Simulation summary

compound & system & theory & remark & κ_L at room temperature with 1 × 10¹⁷ defects/cm³ [W/(m K)] & 300 K lattice thermal conductivity at a defect density of 1E18 cm-3 [W/(m K)] & lattice thermal conductivity at room temperature for a defect concentration of 1 × 10¹⁹ cm⁻³ [W/(m K)] & lattice thermal conductivity at room temperature for a defect concentration of 1 × 10²⁰ cm⁻³ [W/(m K)] \\
\hline
3C-SiC & substitutional copper impurity at the carbon site, +3 charge state, Cu relaxes to an interstitial-like position next to the vacated site, phonon scattering by free carriers not included & r²SCAN + T-matrix and Boltzmann transport & this method missed its lab check on dopants that give free carriers; the defect's scattering is probably a little low; may not be converged in the phonon mesh & 501 & 472 & 353 & 179 \\